wurtzite-structure AlN with 12.5% cation-site occupancy by silicon and 4.17% charge-compensating metal-site vacancies, zero external stress, random alloy modelled by one Al40Si6N48 SQS, no domain walls; HSE06 (remark: not checked against measurements); 33 component of the piezoelectric stress tensor e: 1.52 C m⁻²; 31 component of the piezoelectric stress tensor e: -0.55 C m⁻²; 15 component of the piezoelectric stress tensor e: -0.32 C m⁻²; piezoelectric modulus e31,f of a laterally clamped film: -0.98 C m⁻²
amorphous Al2O3 with 7.2 OH per nm², reaction WF6 → WF5* + F* at a full inhibitor layer of aniline (bound by aniline + OH* → C6H6N* + H2O; 4.5 per nm²), less one molecule per cell,, 1.11 nm² cell; optB88-vdW//r²SCAN+rVV10 (remark: not checked against measurements; one patch of a glass that a learned potential made; the slab has a lower form); reaction energy before product desorption, relative to the separated reactants: -0.44 eV
ordered InAs0.25P0.75 (No. 215), interstitial Ru atom, chemically ordered alloy; DD-RSH-CAM; nearest-neighbour Ru–P distance, charge state +2: 2.44 Å; nearest-neighbour Ru–P distance, charge state +1: 2.36 Å; nearest-neighbour Ru–P distance, charge state 0: 2.45 Å
N_O in low-density a-InGaZnO4 (4.75 g/cm³), site: O, original coordination: 3 In (2.11, 2.14, 2.26 Å), Fermi level: CBM, reference states: ½N2 and ½O2; HSE06 (remark: a learned potential made the glass; not checked against measurements, and a related check on crystals missed; a single hole may be bound too weakly; one site in one model); energy required to form the defect in charge state 0: 4.51 eV